At the PBEsol ΔSCF on r²SCAN+rVV10 geometries level, a Sb atom (in C6H18ClSb2Si2; bonded to 2 Si and Sb) of the adsorbed product of the step O-SbCl2* + Sb(SiMe3)3 → O-SbCl(Sb(SiMe3)2)* + SiMe3Cl (earlier: SbCl3 binds at O-H and loses Cl as HCl) on (101) face of alpha-cristobalite SiO2 carrying 4.9 hydroxyls per square nanometre as single silanols (θ = 0.61 nm⁻²) (remark: its lab check passed, but had no case like this; its calibration, in a metal, may not carry over; the product may have lower forms; less sure, as electrons probably drifted into a level that the hole pulls down) shows a Sb 3d5/2 core ionization energy (relative to the vacuum level of the surface with no adsorbate, calibrated using one experimental peak) of 533.32 eV.